GFN1-xTB (tight binding) predicts that Sn₂GeSi₄ (R3m, No. 160) (biaxially strained by +1% in the (0001) plane) has a strain energy per atom of 1.866 meV atom⁻¹ and a half-trace of the in-plane stress tensor (compression negative) of 1.188 GPa.

SevenNet-l3i5 (machine-learned potential) gives ZnPdMg₄ (C2/m, No. 12) (under uniaxial strain of -1% in the [010] direction) (remark: doubtful: it relaxed to a cell whose proportions differ from the given one's by over 8%) a strain energy per atom of 0.130 meV atom⁻¹ and a uniaxial stress (+ tensile, − compressive) of -0.233 GPa.

CHGNet 0.3.0 (machine-learned potential) predicts that Al₃In₂Sc₂N₇ (R3m, No. 160) (biaxially strained by -2% in the (0001) plane) has a strain energy per atom of 9.662 meV atom⁻¹ and a half-trace of the in-plane stress tensor (compression negative) of -7.155 GPa.

PET-OMAD-S (machine-learned potential) gives ordered SnS₁.₂₅Se₀.₇₅ (Cm, No. 8) (biaxially strained by -1.5% in the (100) plane) a strain energy per atom of 2.310 meV atom⁻¹ and a half-trace of the in-plane stress tensor (compression negative) of -1.091 GPa.

CHGNet 0.3.0 (machine-learned potential) predicts that PtNi2Al3 (Fmm2) (+2.4% uniaxial strain along [100], other dimensions held) has a strain energy per atom of 4.964 meV atom⁻¹ and a uniaxial stress (+ tensile, − compressive) of 4.515 GPa.

r2SCAN predicts that TaRuSr₂O₆ (P4/mmm, No. 123) (+1.6% (001) biaxial strain, out-of-plane dimension fixed) (remark: doubtful) has a strain energy per atom of 8.889 meV atom⁻¹.

SevenNet-0 (machine-learned potential) predicts that Sn₄IrLa₂ (Amm2, No. 38) (biaxially strained by +1% in the (010) plane) has a strain energy per atom of 1.381 meV atom⁻¹ and a half-trace of the in-plane stress tensor (compression negative) of 0.798 GPa.

MACE-MPA-0 (machine-learned potential) predicts that NbTaAl₂S₈ (C2, No. 5) (biaxially strained by -1.5% in the (001) plane) has a strain energy per atom of 1.244 meV atom⁻¹ and a half-trace of the in-plane stress tensor (compression negative) of -0.482 GPa.

PBEsol predicts that barium calcium tungsten oxide (Ba₂CaWO₆) (I4/m, No. 87) (+2.4% (110) biaxial strain, out-of-plane dimension fixed) has a strain energy per atom of 13.95 meV atom⁻¹ and a half-trace of the in-plane stress tensor (compression negative) of 6.319 GPa.

CHGNet 0.3.0 (machine-learned potential) gives an isolated sheet of Bi₂Se₂Te (in-plane ε_xx = ε_yy = +1.6%) a strain energy per atom of 0.618 meV atom⁻¹ and an average in-plane stress (tensile positive) of 0.169 N/m.

GFN1-xTB (tight binding) predicts that Si₃Ge₂C₃ (Cmm2, No. 35) (biaxially strained by +1.5% in the (001) plane) has a strain energy per atom of 4.304 meV atom⁻¹ and a half-trace of the in-plane stress tensor (compression negative) of 3.201 GPa.

PBEsol predicts that Zn₅Ni₄Pt (C2/m, No. 12) (under uniaxial strain of +1.5% in the [100] direction) has a strain energy per atom of 1.008 meV atom⁻¹ and a uniaxial stress (+ tensile, − compressive) of 1.790 GPa.

PBEsol gives ordered In₀.₅Al₀.₅P (P-4m2, No. 115) (under uniaxial strain of -0.5% in the [001] direction) a strain energy per atom of 0.115 meV atom⁻¹ and a uniaxial stress (+ tensile, − compressive) of -0.327 GPa.

PET-MAD-S 1.6 (machine-learned potential) predicts that ordered AlAs₀.₅Sb₀.₅ (R3m, No. 160) (+2% strain along the [11-20] axis, no transverse cell relaxation) has a strain energy per atom of 3.270 meV atom⁻¹ and a uniaxial stress (+ tensile, − compressive) of 1.991 GPa.

LDA gives ordered Sn₀.₅Ge₀.₅ (P6₃mc, No. 186) (biaxially strained by +2.4% in the (11-20) plane) a strain energy per atom of 12.41 meV atom⁻¹ and a half-trace of the in-plane stress tensor (compression negative) of 2.753 GPa.

PET-OMat-S (machine-learned potential) gives V₂NbTiN₄ (P3m1, No. 156) (biaxially strained by -4.5% in the (0001) plane) a strain energy per atom of 77.24 meV atom⁻¹ and a half-trace of the in-plane stress tensor (compression negative) of -4.938 GPa.

MACE-MPA-0 (machine-learned potential) predicts that Au₃RbPI (P3m1, No. 156) (applied [11-20]–[0001] shear of +1.5%) has a strain energy per atom of 0.066 meV atom⁻¹ and a shearing stress (τ) of 0.040 GPa.

AM05 gives ordered Ga₀.₅Al₁.₅O₃ (R3, No. 146) (-3% strain along the [0001] axis, no transverse cell relaxation) (remark: doubtful: it includes the strain energy of another functional's geometry) a strain energy per atom of 2.135 meV atom⁻¹.

PET-OMat-S+D3(BJ) (machine-learned potential) predicts that GeSi₂N₄ (Pm, No. 6) (biaxially strained by -2.4% in the (100) plane) has a strain energy per atom of 16.81 meV atom⁻¹ and a half-trace of the in-plane stress tensor (compression negative) of -10.38 GPa.

SevenNet-l3i5 (machine-learned potential) gives CoPdSi2 (P21/m) (+1.2% shear strain between [100] and [010]) a strain energy per atom of 0.289 meV atom⁻¹ and a shearing stress (τ) of 0.582 GPa.

SevenNet-0 (machine-learned potential) predicts that Sn₂CuAu (Pmma, No. 51) (under uniaxial strain of -1.5% in the [010] direction) has a strain energy per atom of 0.439 meV atom⁻¹ and a uniaxial stress (+ tensile, − compressive) of -0.441 GPa.

SevenNet-0+D3(BJ) (machine-learned potential) gives AlInCu₂O₄ (C2/m, No. 12) (+1% strain along the [100] axis, no transverse cell relaxation) a strain energy per atom of 1.466 meV atom⁻¹ and a uniaxial stress (+ tensile, − compressive) of 3.896 GPa.

PBEsol predicts that Cu₃TeS₃Cl (R3m, No. 160) (applied [1-100]–[11-20] shear of +4.5%) has a strain energy per atom of 3.235 meV atom⁻¹ and a shearing stress (τ) of 1.178 GPa.

PET-OMAD-S (machine-learned potential) gives PbHgO₃ (R32, No. 155) (biaxially strained by +2% in the (0001) plane) a strain energy per atom of 7.832 meV atom⁻¹ and a half-trace of the in-plane stress tensor (compression negative) of 4.316 GPa.

rigid-ion Morse (force field) predicts that zinc metasilicate (ZnSiO₃) (Imm2, No. 44) (under uniaxial strain of +1.2% in the [100] direction) has a strain energy per atom of 1.121 meV atom⁻¹ and a uniaxial stress (+ tensile, − compressive) of 3.233 GPa.

PET-OMAD-S (machine-learned potential) gives NiCo₃Si₄ (R3, No. 146) (biaxially strained by +1% in the (11-20) plane) a strain energy per atom of 2.624 meV atom⁻¹ and a half-trace of the in-plane stress tensor (compression negative) of 3.897 GPa.

LDA predicts that Ag3In2Sn (P4/mmm) (+2.25% uniaxial strain along [100]) (remark: doubtful) has a strain energy per atom of 1.233 meV atom⁻¹.

MACE-MPA-0+D3(BJ) (machine-learned potential) gives GaSc₅N₆ (P4/mmm, No. 123) (biaxially strained by +1% in the (001) plane) a strain energy per atom of 2.742 meV atom⁻¹ and a half-trace of the in-plane stress tensor (compression negative) of 3.897 GPa.

PET-OMat-S (machine-learned potential) predicts that HfCo6Ge6 (P6/mmm) (-2% uniaxial strain along [11-20]) has a strain energy per atom of 4.153 meV atom⁻¹ and a uniaxial stress (+ tensile, − compressive) of -5.183 GPa.

GFN1-xTB (tight binding) gives Cu (Fm-3m) (+3% biaxial strain in the (110) plane) a strain energy per atom of 6.330 meV atom⁻¹ and a half-trace of the in-plane stress tensor (compression negative) of 2.680 GPa.

EAM (force field) predicts that Ni₃PtCo₂Fe₆ (Pm, No. 6) (biaxially strained by +2.4% in the (001) plane) has a strain energy per atom of -1.877 meV atom⁻¹ and a half-trace of the in-plane stress tensor (compression negative) of -2.139 GPa.

PBEsol predicts that ordered W₀.₅Mo₀.₅O₃ (P4cc, No. 103) (-2.4% (001) biaxial strain, out-of-plane dimension fixed) (remark: doubtful) has a strain energy per atom of 8.833 meV atom⁻¹.